First-principles data

## free-standing (-111) slab of monoclinic (P21/c) Hf0.5Zr0.5O2 with 6 cation layers, Hf and Zr in alternate planes, bare, doped with 1 Ge for Hf per 44 Å² cell, dopants in the outermost cation layer
PBEsol on r2SCAN+rVV10 geometries results
remark: the same calculation in r2SCAN+rVV10 missed its lab check
segregation energy from the film's middle (negative if favorable): -0.546 eV per Ge